DFT results

[r2SCAN+rVV10 with HSE06 band edges] hexagonal Si₃N₄(0001) on CdCl₂(0001): VBO (film relative to the substrate) = 2.65 eV, CBO (film relative to the substrate) = 3.58 eV
[r2SCAN+rVV10 with HSE06 band edges] Fm-3m LiCl(100) on I-42d CuGaS2(110): VBO (film relative to the substrate) = -2.69 eV, CBO (film relative to the substrate) = 3.02 eV
[r2SCAN+rVV10 with HSE06 band edges] ZnO(112̄0) on LaInO₃(110): VBO (film relative to the substrate) = 0.360 eV, CBO (film relative to the substrate) = -1.47 eV
[r2SCAN+rVV10 with HSE06 band edges] In₆S₇(100) on ZnSe(110): VBO (film relative to the substrate) = 0.894 eV, CBO (film relative to the substrate) = -0.742 eV
[r2SCAN+rVV10 with HSE06 band edges] hexagonal CdSe(0001)A on KErTe₂(0001) (remark: 4f levels left out): VBO (film relative to the substrate) = -0.863 eV, CBO (film relative to the substrate) = -1.05 eV
[r2SCAN+rVV10 with HSE06 band edges] BaBr₂(001) on WS₂(0001), lattice match 2: VBO (film relative to the substrate) = -0.906 eV, CBO (film relative to the substrate) = 2.78 eV
[r2SCAN+rVV10 with HSE06 band edges] SiO₂(001) (P4₁2₁2) on Pr₂O₂S(0001) (remark: 4f levels left out): VBO (film relative to the substrate) = -2.29 eV, CBO (film relative to the substrate) = 1.39 eV
[r2SCAN+rVV10 with HSE06 band edges] Cu₂WS₄(001) on GeSb₂Te₄(0001): VBO (film relative to the substrate) = -1.60 eV, CBO (film relative to the substrate) = 0.469 eV
[r2SCAN+rVV10 with HSE06 band edges] RbErO₂(0001) on hexagonal BN(0001) (remark: 4f levels left out): VBO (film relative to the substrate) = 4.50 eV, CBO (film relative to the substrate) = 4.07 eV
[r2SCAN+rVV10 with HSE06 band edges] BP(110) on InAs(110), lattice match 2: VBO (film relative to the substrate) = 0.297 eV, CBO (film relative to the substrate) = 1.96 eV
[r2SCAN+rVV10 with HSE06 band edges] rhombohedral LaAlO₃(112̄0) on Cu₂GeS₃(010): VBO (film relative to the substrate) = -3.47 eV, CBO (film relative to the substrate) = 0.548 eV
[r2SCAN+rVV10 with HSE06 band edges] NdScO₃(100) on tetragonal BaTiO₃(110) (remark: 4f levels left out): VBO (film relative to the substrate) = -0.173 eV, CBO (film relative to the substrate) = 2.66 eV
[r2SCAN+rVV10 with HSE06 band edges] Ca₂Sn(100) on ZnSiO₃(110), lattice match 2: VBO (film relative to the substrate) = 4.90 eV, CBO (film relative to the substrate) = -0.272 eV
[r2SCAN+rVV10 with HSE06 band edges] CdTe(110) on HfS₂(0001): VBO (film relative to the substrate) = 1.29 eV, CBO (film relative to the substrate) = 0.736 eV
[r2SCAN+rVV10 with HSE06 band edges] ZnRh₂O₄(100) on SrHBr(001): VBO (film relative to the substrate) = 0.506 eV, CBO (film relative to the substrate) = -1.34 eV
[r2SCAN+rVV10 with HSE06 band edges] F-43m BN(110) on I41/amd TiO2(112), fit 2: VBO (film relative to the substrate) = 1.44 eV, CBO (film relative to the substrate) = 3.64 eV
[r2SCAN+rVV10 with HSE06 band edges] rhombohedral InSe(0001) on c-BN(110): VBO (film relative to the substrate) = 2.07 eV, CBO (film relative to the substrate) = -2.60 eV
[r2SCAN+rVV10 with HSE06 band edges] Ge₂Sb₂Te₅(0001) on Cu₂ZnSiS₄(010): VBO (film relative to the substrate) = 1.22 eV, CBO (film relative to the substrate) = -1.15 eV
[r2SCAN+rVV10 with HSE06 band edges] CdAs₂O₆(101̄0) on Rb₂TeCl₆(100): VBO (film relative to the substrate) = -3.37 eV, CBO (film relative to the substrate) = -2.22 eV
[r2SCAN+rVV10 with HSE06 band edges] P42/mnm MgF2(110) on P-3m1 ZrSe2(0001): VBO (film relative to the substrate) = -5.25 eV, CBO (film relative to the substrate) = 3.54 eV
[r2SCAN+rVV10 with HSE06 band edges] Cu₂O(111) on RbSmO₂(0001) (remark: 4f levels left out): VBO (film relative to the substrate) = -0.662 eV, CBO (film relative to the substrate) = -3.59 eV
[r2SCAN+rVV10 with HSE06 band edges] Bi₂MoO₆(110) on CaHI(001): VBO (film relative to the substrate) = -0.398 eV, CBO (film relative to the substrate) = -1.27 eV
[r2SCAN+rVV10 with HSE06 band edges] P-3m1 SrZn2P2(10-11) on I4/mmm Cs2HgO2(110): VBO (film relative to the substrate) = 2.87 eV, CBO (film relative to the substrate) = 0.904 eV
[r2SCAN+rVV10 with HSE06 band edges] trigonal Pr₂O₃(0001) on LiH(100) (remark: 4f levels left out): VBO (film relative to the substrate) = -1.55 eV, CBO (film relative to the substrate) = -0.320 eV